Computed values

At the DFT (PBEsol) level, a (110)-oriented MgNi2Al surface (P4/mmm, No. 123) (6.1 Å thick) shows a work function φ of 4.39 eV.

According to DFT-LDA, a (11-20)-oriented Ni2Sn surface (P63/mmc, No. 194) (8.5 Å thick) has a work function φ of 4.90 eV.

At the r2SCAN+D3(BJ) level, a free-standing 2D crystal of Hf2TaS3Te3 (Cm, No. 8) (1 layer thick) (remark: doubtful) shows a work function φ of 4.70 eV.

According to DFT-LDA, a (110)-oriented MgRuIn2 surface (Cmcm, No. 63) (9.7 Å thick) has a work function φ of 3.58 eV.